First-principles data

* V_O with added N near the a-Hf₀.₅Zr₀.₅O₂/a-SiO₂ interface, at a depth of 1.2 Å in amorphous Hf₀.₅Zr₀.₅O₂ from interface 1: DFT-HSE06 (remark: one site in one model; shallow levels aren't counted; the passivant doesn't stay bonded at the defect; the defect moves or rebonds away from this site; includes a wider rearrangement of the stack; a more oxidized form may be more stable) stable charge state at the a-Hf₀.₅Zr₀.₅O₂ VBM 5 e, stable charge q with the Fermi energy at the amorphous Hf₀.₅Zr₀.₅O₂ conduction-band edge -1 e